Tl2CeSe2Cl2 (space group No. 139)
functional: r2SCAN+rVV10
formation energy relative to the convex hull: 139 meV atom⁻¹
cohesive energy (E_coh): 3.84 eV per atom
density: 5.37 g cm⁻³
formation energy with SOC: -1.352 eV per atom